Computed values

MgCdCl₂ [#194]; PET-OMat-S (machine-learned potential) (remark: doubtful: it includes the strain energy of another functional's geometry); E − E(R-3m) -0.05 meV per atom
Pb₂TiSnO₆ [#123]; TPSS; computed Eg 1.89 eV
Nb₃VO₁₀ [#1], +1.6% biaxial strain in the (001) plane; DFT (r2SCAN); mean atomic volume 11.9 A^3/atom
Hf₃TaC₄ [#221]; PET-MAD-S 1.6 (machine-learned potential); B0 236 GPa
Nb2Mo5 [I4/mmm], -1.6% uniaxial strain along [110]; SevenNet-l3i5 (machine-learned potential); strain energy 1.183 meV per atom; applied uniaxial stress (σ > 0 for tension) -1.447 GPa
V₆SnSi [#200]; DFT (r2SCAN); VRH Poisson's ratio 0.373; speed of sound (longitudinal, polycrystalline) 6.158 km s⁻¹; transverse elastic wave velocity in the polycrystal 2.771 km s⁻¹; Debye temperature derived from elastic moduli 386.9 K
PtZrSe₃Te [#6], +1.5% uniaxial strain along [001], other dimensions held; r2SCAN+rVV10; electronic DOS in a window of about ±0.2 eV centered on the Fermi energy 0.128 states/eV per atom; strain energy 1.591 meV per atom; applied uniaxial stress (σ > 0 for tension) 1.442 GPa
Pr₂Zr₂O₅S₂ [#139], +3% biaxial strain in the (001) plane; MS-PBEl; net magnetic moment μ 0.36 μ_B/atom
MoIrCo₅Al [#38], -1.5% biaxial strain in the (100) plane, other dimensions held; DFT (r2SCAN); computed Eg 0.00 eV
Cd₂Be₄Se₃Te₃ [#156]; DFT-PBEsol; computed direct band gap 0.468 eV
FePt3Ni8 [P2/m], +3% biaxial strain in the (100) plane; DFT-PBEsol; longest center-to-vertex distance in the Pt coordination polyhedron 2.631 Å; lattice strain Δd/d0 of the (100) planes -2.864 %
Sc₂RuPd [#225]; vdW-DF-C09; c44 57.17 GPa; VRH Poisson's ratio 0.328; speed of sound (longitudinal, polycrystalline) 5.418 km s⁻¹; transverse elastic wave velocity in the polycrystal 2.744 km s⁻¹; Debye temperature derived from elastic moduli 359.7 K
Y₃RuZn₃Ge₂ [#189]; DFT-PBEsol (remark: without LO-TO splitting); ω_max(Γ) 218 cm⁻¹
MgCd3S3Se [Pmmm]; hybrid DFT (HSE06); mean atomic volume 20.4 A^3/atom
InAlSe₃ [#36]; DD-RSH-CAM; computed Eg 2.47 eV
Pt₃CuGe₆ [#166], +3% uniaxial strain along [0001]; optB88-vdW; computed Eg 0.00 eV